DFT (r2SCAN) gives a vacancy on the N site at the (0001) I2 SF in InN (space group P63mc) (in the q = +1 charge state) (remark: not checked against measurements) a dopant segregation energy at the site closest to the fault plane, taken from the side of the polar fault with the lower dopant energy, negative values meaning segregation is favored of 0.049 eV and a dopant segregation energy at the most favorable site near the fault, taken from the side of the polar fault with the lower dopant energy, negative values meaning segregation is favored of 0.005 eV.
PBEsol on r2SCAN geometries gives Pt on Al's site at the top of the slip by 1/6[11-2] on (111) in Al (space group Fm-3m) (remark: not checked against measurements) an E_seg at the site nearest the fault plane, negative for binding of -0.009 eV and a ΔE_seg (most favorable site near the fault, negative = segregation favored) of -0.046 eV.
PBEsol on r2SCAN geometries predicts that interstitial He at the (110) antiphase boundary in AlAs (space group F-43m) (translated along the interface relative to the ideal geometry, total charge 0) (remark: not checked against measurements) has an E_seg at the most favorable fault site, negative for attraction to the fault of -0.030 eV.
DFT (r2SCAN) predicts that W substituting for Ru at the unstable stacking fault for 1/3[-12-10] slip on (10-10) in Ru (space group P63/mmc) (remark: not checked against measurements; the reference site may not be converged) has an E_seg at the site nearest the fault plane, negative for binding of -0.230 eV.
DFT (r2SCAN) predicts that P_Hf at the (0001) I2 stacking fault in Hf (space group P63/mmc) (remark: not checked against measurements) has an E_seg at the site nearest the fault plane, negative for binding of -0.413 eV.
PBEsol on rescaled r2SCAN geometries (VASP) predicts that C on Al's site at the intrinsic stacking fault on (111) in AlP (space group F-43m) (charge +1) (remark: not checked against measurements; uncertain by about 0.005 eV from the potential step across the fault) has a dopant segregation energy at the site closest to the fault plane, taken from the side of the polar fault with the lower dopant energy, negative values meaning segregation is favored of 0.040 eV and a dopant segregation energy at the most favorable site near the fault, taken from the side of the polar fault with the lower dopant energy, negative values meaning segregation is favored of -0.022 eV.
PBEsol on r2SCAN geometries predicts that Bi on N's site at the coherent twin boundary on (111) in BN (space group F-43m) (a rotation twin, charge 0) (remark: not checked against measurements) has an E_seg at the site nearest the fault plane, negative for binding of -0.416 eV.
DFT (r2SCAN) gives Bi on Sb's site at the intrinsic stacking fault on (111) in GaSb (space group F-43m) (charge 0) (remark: not checked against measurements) an E_seg at the site nearest the fault plane, negative for binding of -0.005 eV, a ΔE_seg (most favorable site near the fault, negative = segregation favored) of -0.009 eV and a Δγ per 1% of sites (dilute random solution estimate) of 0.1 mJ/m².
PBEsol on rescaled r2SCAN geometries (VASP) gives interstitial platinum at an extrinsic stacking fault (ESF) on the (111) plane of Ge (space group Fd-3m) (in the q = 0 charge state) (remark: not checked against measurements) a minimum segregation energy over sites in or beside the fault (negative for attraction) of -0.146 eV.
RPBE on r2SCAN geometries gives P substituting for Mo at the unstable stacking fault for 1/2[11-1] slip on (112) in Mo (space group Im-3m) (remark: not checked against measurements) an E_seg at the site nearest the fault plane, negative for binding of -1.217 eV.
PBEsol on rescaled r2SCAN geometries (VASP) predicts that interstitial helium at a double Shockley-type stacking fault on (0001), (6,2) in Zhdanov notation, in SiC (space group P63mc) (4H polytype, Zhdanov notation read towards the Si face, charge state 0) (remark: not checked against measurements) has a minimum segregation energy over sites in or beside the fault (negative for attraction) of 0.530 eV.
PBEsol on rescaled r2SCAN geometries (VASP) gives substitutional Zn on the Ga site at the (111) extrinsic stacking fault in GaAs (space group F-43m) (in the q = -1 charge state) (remark: not checked against measurements; uncertain by about 0.005 eV from the potential step across the fault) a dopant segregation energy at the site closest to the fault plane, taken from the side of the polar fault with the lower dopant energy, negative values meaning segregation is favored of 0.017 eV and a dopant segregation energy at the most favorable site near the fault, taken from the side of the polar fault with the lower dopant energy, negative values meaning segregation is favored of 0.009 eV.
r2SCAN (VASP) predicts that Se_Ag at the (111) intrinsic stacking fault in Ag (space group Fm-3m) (remark: not checked against measurements) has an E_seg at the site nearest the fault plane, negative for binding of -0.060 eV.
PBEsol on r2SCAN geometries predicts that P solute atom at an Ir lattice site, coherent TB on (111), in Ir (space group Fm-3m) (remark: not checked against measurements; a lower structure may be missing) has an E_seg at the site nearest the fault plane, negative for binding of -0.157 eV.
PBEsol on r2SCAN geometries predicts that Si solute atom at an W lattice site, coherent TB on (112), in W (space group Im-3m) (remark: not checked against measurements) has an E_seg at the site nearest the fault plane, negative for binding of 0.019 eV and a ΔE_seg (most favorable site near the fault, negative = segregation favored) of -0.311 eV.
DFT (r2SCAN) gives Hf_Rh at the (111) intrinsic stacking fault in Rh (space group Fm-3m) (remark: not checked against measurements) an E_seg at the site nearest the fault plane, negative for binding of -0.202 eV.
PBEsol on r2SCAN geometries predicts that La on Nb's site at the top of the slip by 1/2[1-11] on (110) in Nb (space group Im-3m) (remark: not checked against measurements) has an E_seg at the site nearest the fault plane, negative for binding of -0.448 eV.
HSE06 on r2SCAN geometries gives interstitial Na at the extrinsic stacking fault on (0001) in GaN (space group P63mc) (charge +1) (remark: not checked against measurements) a ΔE_seg (most stable site in or adjacent to the polar fault vs. the side where the guest is lower in energy, < 0 if bound) of 0.302 eV.
HSE06 on r2SCAN geometries predicts that P solute atom at an Se lattice site, coherent TB on (111), in ZnSe (space group F-43m) (rotation-type twin, total supercell charge -1) (remark: not checked against measurements) has a dopant segregation energy at the site closest to the fault plane, taken from the side of the polar fault with the lower dopant energy, negative values meaning segregation is favored of 0.020 eV and a dopant segregation energy at the most favorable site near the fault, taken from the side of the polar fault with the lower dopant energy, negative values meaning segregation is favored of 0.006 eV.
HSE06 on r2SCAN geometries (VASP) predicts that Te on Si's site at the coherent twin boundary on (111) in Si (space group Fd-3m) (charge 0) (remark: not checked against measurements) has an E_seg at the site nearest the fault plane, negative for binding of 0.011 eV and a ΔE_seg (most favorable site near the fault, negative = segregation favored) of -0.142 eV.
r2SCAN+rVV10 on rescaled rev-vdW-DF2 geometries gives I in place of one Si atom 2.7 Å below the Si-terminated IrSi(011) surface (axes b < a < c) (remark: the same calculation in rev-vdW-DF2 missed its lab check on pure metals; a whole plane shifted sideways, so it may depend on the slab's size; reference state: a whole plane shifted sideways, so it may depend on the slab's size) an E_seg (vs. equivalent site 4.5 Å deep, negative when this site is preferred) of 0.63 eV.
BEEF-vdW on rescaled rev-vdW-DF2 geometries predicts that Ni substituting for one Pd atom at a depth of 2.3 Å in Pd(111) (remark: the same calculation in rev-vdW-DF2 missed its lab check on pure metals; magnetic, but relaxed without spin; reference state: magnetic, but relaxed without spin) has an E_seg (vs. equivalent site 4.5 Å deep, negative when this site is preferred) of -0.03 eV.
BEEF-vdW on rescaled rev-vdW-DF2 geometries predicts that As substituting for one Si atom in the top layer of the Co/Si-terminated CoSi(100) surface (remark: the same calculation in rev-vdW-DF2 missed its lab check on pure metals) has an E_seg (vs. equivalent site 4.4 Å deep, negative when this site is preferred) of -1.57 eV.
r2SCAN+rVV10 on rescaled rev-vdW-DF2 geometries predicts that one silicon atom substituting for nickel in the uppermost plane of the nickel-terminated (100) face of delta-Ni2Si (axes chosen so that b < a < c) (remark: the same calculation in rev-vdW-DF2 missed its lab check on pure metals) has an E_seg (vs. equivalent site 4.4 Å deep, negative when this site is preferred) of -1.68 eV.